1. Si–N bond rupture upon NH3 attack on the silicon nitride model compound SiF3-NHSiH3 in aqueous media, 3 extra explicit H2O, [etchant] = 1 M, associative pathway: DLPNO-CCSD(T)/CBS//B3LYP-D4 plus ωB97M-V/SMD solvation (remark: this method missed its lab check; ωB97M-V's Si-N barriers are far below those from measured etch rates) Gibbs free energy of activation ΔG‡ at 25 °C for the greatest climb from the reactants or any previously reached minimum 51.2 kJ mol⁻¹, decadic logarithm of the Eyring–Polanyi rate per bond in s⁻¹ at 25 °C with etchant at 1 mol dm⁻³ 3.8
2. acid hydrolysis of the Si–O bond in the SiO2 cluster model Si(OH)3-OSi(OH)F2 by aqueous H3O⁺, 3 extra explicit H2O, [etchant] = 1 M, associative pathway: LC-ωPBE-D3(BJ)/SMD//B3LYP-D4 (remark: this method missed its lab check; probably too high, as the hydronium must stay beside the bond) Gibbs free energy of activation ΔG‡ at 25 °C for the greatest climb from the reactants or any previously reached minimum 87.7 kJ mol⁻¹, decadic logarithm of the Eyring–Polanyi rate per bond in s⁻¹ at 25 °C with etchant at 1 mol dm⁻³ -2.6
3. aqueous cleavage of the Si-O bond of SiF3-OB(OH)3⁻ (a cluster model of borosilicate glass) by HF with H3O⁺, extra explicit H2O: 3, etchant: 1 mol/L, preassociated, mechanism: associative: r²SCAN-D4/SMD//B3LYP-D4 (remark: this method missed its lab check) Gibbs free energy of activation ΔG‡ at 25 °C for the greatest climb from the reactants or any previously reached minimum 29.5 kJ mol⁻¹, base-10 logarithm of the per-bond Eyring rate in s⁻¹ at 25 °C and a pre-associated etchant concentration of 1 mol L⁻¹ 7.6
4. acid attack by aqueous H3O⁺ on the silicon nitride model cluster Si(NH2)3-NHSi(NH2)3 with hydrolysis of its Si–N bond, 3 extra explicit H2O, [etchant] = 1 M, associative pathway: r²SCAN-D4/SMD//B3LYP-D4 (remark: this method missed its lab check; probably overstates the barrier, as another protonated group would leave first; another path, with a much lower barrier, may be taken instead; ωB97M-V's Si-N barriers are far below those from measured etch rates) Gibbs free energy of activation ΔG‡ at 25 °C for the greatest climb from the reactants or any previously reached minimum 51.2 kJ mol⁻¹, decadic logarithm of the Eyring–Polanyi rate per bond in s⁻¹ at 25 °C with etchant at 1 mol dm⁻³ 3.8
5. acid attack by aqueous H3O⁺ on the silicon nitride model cluster Si(NH2)2(OH)-NH2 with hydrolysis of its Si–N bond, 3 extra explicit H2O, [etchant] = 1 M, associative pathway: ωB97M-V/SMD//B3LYP-D4 (remark: this method missed its lab check; ωB97M-V's Si-N barriers are far below those from measured etch rates) Gibbs free energy of activation ΔG‡ at 25 °C for the greatest climb from the reactants or any previously reached minimum 33.5 kJ mol⁻¹, decadic logarithm of the Eyring–Polanyi rate per bond in s⁻¹ at 25 °C with etchant at 1 mol dm⁻³ 6.9
6. the aqueous cleavage of the Si-F bond of Si(OSiH3)3-F (a cluster model of fluorinated SiO2) by water (helped by HF), 3 further explicit waters, etchant at 1 mol/L, associative path: ωB97M-V/SMD//B3LYP-D4 (remark: this method missed its lab check) Gibbs free energy of activation ΔG‡ at 25 °C for the greatest climb from the reactants or any previously reached minimum 81.2 kJ mol⁻¹, decadic logarithm of the Eyring–Polanyi rate per bond in s⁻¹ at 25 °C with etchant at 1 mol dm⁻³ -1.4, log10 of the dilute-limit bimolecular TST rate constant per bond in M⁻¹ s⁻¹ at 25 °C -1.4
7. the aqueous cleavage of the Si-H bond of Si(OSiH3)3-H (a cluster model of silicon's native oxide) by OH⁻, 3 further explicit waters, etchant at 1 mol/L, associative path: PBE0-D3(BJ)/SMD//B3LYP-D4 (remark: this method missed its lab check) Gibbs free energy of activation ΔG‡ at 25 °C for the greatest climb from the reactants or any previously reached minimum 48.9 kJ mol⁻¹, decadic logarithm of the Eyring–Polanyi rate per bond in s⁻¹ at 25 °C with etchant at 1 mol dm⁻³ 4.2
8. aqueous oxidation of the Si-Si bond of Si(SiH3)(PH2)(OH)-SiH3 (a cluster model of silicon with phosphorus) by H2O2, 3 additional explicit water molecules, 1 M etchant, stepwise oxidation: ωB97M-V/C-PCM//B3LYP-D4 (remark: this method missed its lab check) Gibbs free energy of activation ΔG‡ at 25 °C for the greatest climb from the reactants or any previously reached minimum 118.0 kJ mol⁻¹, decadic logarithm of the Eyring–Polanyi rate per bond in s⁻¹ at 25 °C with etchant at 1 mol dm⁻³ -7.9
9. acid hydrolysis of the Si–N bond in the SiCN cluster model Si(NH2)3-N(CH3)SiH3 by aqueous H3O⁺, 3 extra explicit H2O, [etchant] = 1 M, associative pathway: r²SCAN-D4/SMD//B3LYP-D4 (remark: this method missed its lab check; probably overstates the barrier, as another protonated group would leave first; ωB97M-V's Si-N barriers are far below those from measured etch rates) Gibbs free energy of activation ΔG‡ at 25 °C for the greatest climb from the reactants or any previously reached minimum 60.7 kJ mol⁻¹, decadic logarithm of the Eyring–Polanyi rate per bond in s⁻¹ at 25 °C with etchant at 1 mol dm⁻³ 2.2
10. the aqueous cleavage of the Si-H bond of Si(SiH3)3-H (a cluster model of silicon) by HCl, 3 further explicit waters, etchant at 1 mol/L, its parts already together, direct path with no adduct: DLPNO-CCSD(T)/CBS//B3LYP-D4 plus ωB97M-V/SMD solvation (remark: this method missed its lab check) Gibbs free energy of activation ΔG‡ at 25 °C for the greatest climb from the reactants or any previously reached minimum 107.1 kJ mol⁻¹, base-10 logarithm of the per-bond Eyring rate in s⁻¹ at 25 °C and a pre-associated etchant concentration of 1 mol L⁻¹ -6.0
11. the aqueous cleavage of the P-O bond of PO(OH)2-OSi(OH)3 (a cluster model of phosphosilicate glass) by OH⁻, 3 further explicit waters, etchant at 1 mol/L, an alternative to the lowest path found, dissociative path: LC-ωPBE-D3(BJ)/SMD//B3LYP-D4 (remark: this method missed its lab check; rough, as a constrained structure stands in for a saddle) Gibbs free energy of activation ΔG‡ at 25 °C for the greatest climb from the reactants or any previously reached minimum 149.6 kJ mol⁻¹
12. wet-etch step in which aqueous OH⁻ breaks the Si-O bond of the SiO2 cluster model Si(OH)3-OSi(OH)3, with 6 extra explicit water molecules and 1 M etchant, via an associative route other than the lowest route identified: ωB97M-V/SMD//B3LYP-D4 (remark: this method missed its lab check) Gibbs free energy of activation ΔG‡ at 25 °C for the greatest climb from the reactants or any previously reached minimum 68.2 kJ mol⁻¹